crystal, space group, case, functional, remark, result
bare (110) face of tungsten, -, "HfCl4 adsorbed on a full inhibitor layer of 1,2,4-triazole (bound by triazole → C2H3N3*; 2.7 per nm²), cell footprint 1.48 nm², gas pressure set to 10 Pa", transition-state theory on optB88-vdW//r2SCAN+rVV10, not checked against measurements; with estimated vibrations, "log10(equilibrium coverage) of the molecularly adsorbed species at 250 °C, as a fraction of sites and with reactions neglected 0.0"
an adlayer of atomic C on Si-terminated Mo3Si(110), -, 1.35 nm² cell, rev-vdW-DF2, the surface itself rearranges, "eΦ at an adsorbate coverage of 8.9 per nm² 4.73 eV; mean net charge per adsorbate from Bader analysis, coverage 8.9 per nm² -1.79 e; eΦ at an adsorbate coverage of 9.6 per nm² 4.70 eV; mean net charge per adsorbate from Bader analysis, coverage 9.6 per nm² -1.74 e; eΦ at an adsorbate coverage of 10.3 per nm² 4.69 eV; mean net charge per adsorbate from Bader analysis, coverage 10.3 per nm² -1.77 e"
HfO2/Ga-terminated GaAs(001), -, O atom (bonded to 2 Ga at 1.90 Å and 1 Hf at 2.08 Å; at the interface) in a stack, PBEsol ΔSCF on HSE06 geometries, atoms' shifts narrowly missed their lab check; one small model of the interface, core-level shift (CLS) of O 1s from its mean binding energy at interior sites of the amorphous HfO2 0.29 eV; initial-state component of the oxygen 1s chemical shift from the mean peak position inside the amorphous HfO2 0.63 eV; final-state screening component of the O 1s XPS shift from the mean line in the bulk-like region of the amorphous HfO2 -0.34 eV
an isolated pair of neutral Ar and K atoms, -, "lowest electronic state found, relative to the separate atoms", scalar-relativistic PBE0, not checked against measurements, V(r = 2.8 Å) 0.258 eV; V(r = 3 Å) 0.148 eV; V(r = 3.25 Å) 0.082 eV; V(r = 3.5 Å) 0.049 eV
alpha-MgPd3, I4/mmm, at the r2SCAN equilibrium geometry, PBEsol + Boltzmann transport with a constant mean free path, the same calculation in r2SCAN missed its lab check; the mean Hall coefficient's sign depends on the scattering that is assumed, "low-field Hall coefficient R0 for H ∥ a at T = 295 K 1.80 ×10⁻¹⁰ m³/C; low-field ordinary Hall coeff. (295 K, B ∥ c, n-type negative) -0.718 ×10⁻¹⁰ m³/C; ordinary ⟨RH⟩ (295 K, B → 0, orientation average) 0.958 ×10⁻¹⁰ m³/C"
an isolated pair of neutral Cr and Ta atoms, -, "lowest electronic state found, relative to the separate atoms", scalar-relativistic PBE0, "not checked against measurements; lacks spin-orbit coupling, which matters here", V(r = 1 Å) 119.6 eV; V(r = 1.1 Å) 69.45 eV; V(r = 1.2 Å) 39.57 eV; V(r = 1.3 Å) 21.70 eV; V(r = 1.4 Å) 11.29 eV; V(r = 1.5 Å) 5.560 eV
Si0.75Ge0.25(110)/SiO2 heterostructure with the Si0.75Ge0.25 epitaxially strained to Si, -, model's 2 Ge atoms bonded to two Ge and two Si in the Si0.75Ge0.25 in a stack, PBEsol on HSE06 geometries, atoms' shifts narrowly missed their lab check; one small model of the interface, "mean initial-state Ge 2p binding energy shift relative to the average in the Si0.75Ge0.25 interior 0.03 eV; initial-state Ge 2p XPS shift (minimum, referenced to the average peak position inside the Si0.75Ge0.25) 0.01 eV; maximum initial-state Ge 2p binding energy shift relative to the average line inside the Si0.75Ge0.25 0.05 eV"
wurtzite zinc(II) oxide, -, "Zn vacancy, total magnetization (μB): 3 for q = +1, 2 for q = 0", DD-r2SCAN, such values missed their lab check, vertical emission energy for recombination of a conduction band electron with the defect in charge state +1 1.56 eV; vertical photoionisation energy for electron release from charge state 0 3.25 eV; classical (Franck-Condon) emission energy for radiative hole capture at charge 0 0.10 eV; vertical photoionisation energy for hole release from charge state +1 1.79 eV
α-quartz SiO2(10-10) with 7.6 vicinal silanols per nm², -, "recoil ejection of H from the surface, PKA: outermost H with 1 H–O bond to the surface, E_PKA = 7.694 eV, direction: outward normal, cell: 1.31 nm², temperature: 0 K, one trajectory", r2SCAN molecular dynamics, -, maximum attractive force on the departing H atom 5.53 eV/Å; H height change z − z0 at the peak restoring force 1.15 angstrom; trajectory angle to the surface normal upon detachment of the hydrogen 68 °; in-plane Ek of the H recoil as it escapes the surface 1.51 eV; slab kinetic energy as the H atom clears the surface 0.09 eV; maximum slab-atom displacement d_max as the H clears the surface 0.18 angstrom
gas-phase dissociative electron attachment e⁻ + Cu(NH2)(acac) → Cu(acac)⁻ + NH2, -, acac: acetylacetonato, B2GP-PLYP-D3(BJ)//ωB97X-D3(BJ), not checked against measurements; the double hybrid and the other functionals disagree, thermodynamic energy threshold E_thr at 0 K 1.40 eV
amorphous Ga-Zn oxide (Ga:Zn = 1:1), -, "O atom (bonded to 2 Ga and 1 Zn; 1.88 Å from the defect) at an O vacancy holding two H (charge +2; as one H on metal and a hydroxyl; the missing O was bonded to 2 Ga and 1 Zn; nearest metals Ga at 1.7 Å, Ga at 2.1 Å, Zn at 2.2 Å, Zn at 3.3 Å and Zn at 3.5 Å)", r²SCAN, "not checked against measurements; a learned potential made the glass; without the cell's charged background, about 0.2 eV higher per unit of positive charge; with the core hole its sign may differ", "initial-state O 1s binding energy relative to the average for oxygen in the defect-free film 0.42 eV; initial-state contribution to the O 1s binding energy shift, referenced to the same atom with no defect present 0.35 eV"
Ga-doped SrTiO3 perovskite with 1 Ga on Ti sites and 1 interstitial hydrogen per 4 f.u., -, "stress-free Pm cell, most stable ordering found, pseudocubic frame with a ≤ b ≤ c, single-domain state at 0 K, strain held fixed", r2SCAN+rVV10 with PBEsol's Born charges and ε∞, "this method missed its lab check; functionals disagree over twofold along one direction; the cell is polar, so this may be a frozen ferroelectric's response; omits the quantum motion that keeps real SrTiO3 non-polar", directionally averaged static relative permittivity εr 116; εs along a 61.0; εb(0) 208; c-axis static κ 77.8
Si2N2O in the amorphous state, -, "one H2 molecule, TS at one cell's bottleneck, 6 Si/2 N/4 O ring, center 1.97 Å from nearest undisplaced glass atom, min. contact H–O 2.13 Å", r2SCAN+rVV10, a learned potential made the glass, "guest harm. vib. freq. (highest, glass fixed) 4500 cm⁻¹; 2nd highest harmonic frequency of the guest (host atoms fixed) 1070 cm⁻¹; 3rd highest harmonic normal-mode frequency of the gas species with the glass network fixed 650 cm⁻¹; 4th highest harmonic normal-mode frequency of the gas species with the glass network fixed 570 cm⁻¹; 5th highest harmonic normal-mode frequency of the gas species with the glass network fixed 470 cm⁻¹"
gas-phase ligand-exchange reaction WOF4 + Si2H6 → WH(O)F3 + SiH3SiH2F, -, -, transition-state theory with Eckart tunneling on PBE0-D3(BJ)//ωB97X-D3(BJ) (ωB97X-V for some structures), not checked against measurements, "log10 rate constant (cm3 molecule-1 s-1, 100 °C, high-P limit) -25.5; log10 rate constant (cm3 molecule-1 s-1, 200 °C, high-P limit) -23.1; log10 rate constant (cm3 molecule-1 s-1, 300 °C, high-P limit) -21.5; log10 rate constant (cm3 molecule-1 s-1, 400 °C, high-P limit) -20.3"
Cu(111) (clean surface), -, "ordered monolayer of the amine C8H19N (R-NH2 → RNH2*, R = octyl)", r2SCAN+rVV10 on rev-vdW-DF2 geometries, "not checked against measurements; a small difference, which magnifies errors; at one density or more, not every molecule is bonded to the surface", differential reaction energy per molecule from 4.55 to 5.21 molecules/nm² (negative = favorable) -0.9 eV
Ru(C6H6)(chd) adsorbed on Al-terminated RuAl(100), -, "chd: 1,3-cyclohexadiene", RPBE//rev-vdW-DF2, the same calculation in rev-vdW-DF2 missed its lab check, "E_ads (negative if bound) 0.21 eV; formation energy relative to Ru(s), CH4(g) and H2(g) 15.54 eV"
reaction NiCp(NO)* + H* → Ni(NO)* + CpH* on Al/Ni-terminated NiAl(110), -, -, r2SCAN+rVV10//rev-vdW-DF2, this method puts whole depositions too far uphill, reaction energy for separately adsorbed reactants and products 1.71 eV
"In-Ga-Zn oxide (amorphous, 4:2:3 metal atomic ratio)", -, "In atom (neighbours O at 2.09, 2.09, 2.12, 2.17 and 2.20 Å; nearest metal In at 3.05 Å; 2.41 Å from the defect) at interstitial H (charge +1; as a hydroxyl; nearest metals Zn at 2.4 Å, In at 2.4 Å, In at 2.7 Å, In at 2.8 Å and In at 3.0 Å)", r²SCAN, "not checked against measurements; a learned potential made the glass; without the cell's charged background, about 0.2 eV higher per unit of positive charge; with the core hole its sign may differ", "initial-state In 1s binding energy relative to the average for indium in the defect-free film -0.20 eV; initial-state contribution to the In 1s binding energy shift, referenced to the same atom with no defect present 0.44 eV"
O-vacancy defect near the interface of an amorphous SiO2 film on amorphous InGaZnO4 (model #2), -, "5.3 Å into the amorphous SiO2 from interface 2, total charge 0, reaction: Si-Si + H2 → Si-H + H-Si", r2SCAN+rVV10 + transition-state theory with a kT/h prefactor, one path at one site in one model; may include a change elsewhere in the stack; not checked against measurements, log10 of the ZPE-corrected forward rate constant in s⁻¹ at 125 °C -7.4; log10 of the ZPE-corrected forward rate constant in s⁻¹ at 400 °C 1.1; log10(k_rev/s⁻¹) with zero-point energy correction at 125 °C -30.0; log10(k_rev/s⁻¹) with zero-point energy correction at 400 °C -12.3
OH-terminated amorphous Al2O3 (7.2 OH nm⁻²), -, "tricarbonyl(cycloheptatriene)molybdenum adsorbed on a full inhibitor layer of (dimethylamino)trimethylsilane (bound by SiMe3(NMe2) + H* → SiC3H9* + C2H7N; 2.7 per nm²), 1.11 nm² surface unit cell", r2SCAN+rVV10, one patch of a glass that a learned potential made; the slab has a lower form, "shortest oxygen–hydrogen distance, from the molecule to the surface 1.95 angstrom; vertical position of the precursor's Mo atom relative to the topmost non-hydrogen atom of the unperturbed layer, positive above 1.5 angstrom; net Bader charge on the adsorbed molecule -0.02 e"
initially clean Mo(110) after adsorption of 21.5 F atoms per nm², -, "reaction HF(g) → F(surface) + 1/2 H2(g), surface unit cell of 0.84 nm²", r2SCAN+rVV10, "this method missed its lab check; a rebuilt layer, which a real surface needn't reach", "integral reaction energy at this coverage, averaged from zero coverage -1.04 eV"
amorphous In-Ga-Zn oxide (In:Ga:Zn = 1:1:4), -, "In atom (bonded to 6 O; 4.00 Å from the defect) at an O vacancy (charge +2; the missing O was bonded to 1 In and 3 Zn; nearest metals Zn at 1.9 Å, Zn at 2.1 Å, In at 2.2 Å, Zn at 2.5 Å and Zn at 3.6 Å)", LAK on r2SCAN geometries, "such values missed their lab check, which had only other elements; a learned potential made the glass", C_Q(¹¹⁵In) -129 MHz
+2 charge state of the peroxide created when holes self-trap in amorphous 1:1:2 In-Ga-Zn oxide, -, "charge +2, as a peroxide ion, with O bonded to Zn at 2.13 Å, Zn at 2.19 Å, In at 2.39 Å, and O bonded to Ga at 1.96 Å, In at 2.21 Å, Zn at 2.31 Å", r²SCAN, a learned potential made the glass; the holes would rather be in the valence band, O–O bond length 1.528 angstrom; highest harmonic vibrational frequency of the defect atoms (host fixed) 783 cm⁻¹; average Bader effective charge of the O in question -0.73 e
beta-silicon nitride, -, "defect pair of C substituting for Si and C substituting for Si, charge state -1, total spin 1/2, approximate point group C1", r2SCAN on HSE06 geometries, this charge is never the stable one, integrated spin density summed over all C sites 0.69 electrons; integrated spin density summed over all N sites 0.19 electrons; integrated spin density summed over all Si sites 0.12 electrons
[Fe(C2H6NO)(H2O)4]²⁺ complex in water, -, "octahedral, sextet, ligand bound by 1 alcohol O and 1 amine N; ligand, in any protonation state: ethanolamine", B3LYP-D4/C-PCM with no outer waters, -, max. harmonic vib. freq. 3813 cm⁻¹
gaseous SnCl4(SMe2), -, name: tetrachloro(dimethyl sulfide)tin, r2SCAN-D4//ωB97X-D3(BJ), not checked against measurements, vertical ionisation energy (VIE) 9.59 eV; adiabatic ionization energy (cation is a weakly bound complex of fragments) 8.50 eV; VEA 1.14 eV; adiabatic electron affinity (EA_a) 2.37 eV; vertical detachment energy of the anion 3.13 eV
clean anatase TiO2(101), -, "surface Ti atom (bonded to 4 O, and to F of the adsorbate; 0.8 Å below the adsorbate-free surface's top heavy atom) beside reacted MoF6 (split into F5Mo (on O and Ti) and F (on Ti)), coverage 0.86 × 10¹⁴ cm⁻²", r2SCAN+rVV10, other products may be lower, minimum bond distance r_min(Ti–O) 1.85 angstrom; longest Ti–O bond length 1.96 angstrom; surface–adsorbate Ti–F bond length 1.78 angstrom
two-atom system of uncharged Sn and Au in free space, -, "lowest-energy electronic solution found, vs. two non-interacting atoms", scalar-relativistic PBE0, not checked against measurements, V(r = 0.9 Å) 509.9 eV; V(r = 1 Å) 324.3 eV; V(r = 1.1 Å) 209.5 eV; V(r = 1.2 Å) 136.7 eV; V(r = 1.3 Å) 88.01 eV; V(r = 1.4 Å) 56.48 eV
gas-phase dissociative electron attachment e⁻ + TiCpF3 → TiF3 + Cp⁻, -, -, PBE0-D3(BJ)//ωB97X-D3(BJ), not checked against measurements, thermodynamic energy threshold E_thr at 0 K 1.32 eV
amorphous InGaZnO4 of low density (5.24 g/cm³), -, "O atom (bonded to 1 In, 1 Ga and 1 Zn; 3.17 Å from the defect) at an O vacancy holding one H (charge +1; as H on metal; the missing O was bonded to 2 In and 2 Zn; nearest metals In at 2.2 Å, Zn at 2.3 Å, Zn at 3.2 Å, In at 3.3 Å and Ga at 3.5 Å)", r²SCAN, "not checked against measurements; a learned potential made the glass; includes a lasting rearrangement of the glass; without the cell's charged background, about 0.2 eV higher per unit of positive charge; with the core hole its sign may differ", "initial-state O 1s binding energy relative to the average for oxygen in the defect-free film 0.10 eV; initial-state contribution to the O 1s binding energy shift, referenced to the same atom with no defect present 0.00 eV"
gas-phase dipolar dissociation e⁻ + GeCl2(PH3) → GeCl2⁻ + PH3⁺ + e⁻, -, -, ωB97M-V//ωB97X-D3(BJ), not checked against measurements, thermodynamic energy threshold E_thr at 0 K 8.76 eV
CaCu2Si2, I4/mmm, r2SCAN structure, GGA-PBEsol, -, "ρλ along the a axis at constant λ 14.0 ×10⁻¹⁶ Ω m²; ρ₀λ product along c (constant mean free path approximation) 9.64 ×10⁻¹⁶ Ω m²; product of bulk resistivity and electron mean free path ρ0λ (constant λ, conductivity averaged over directions) 12.2 ×10⁻¹⁶ Ω m²"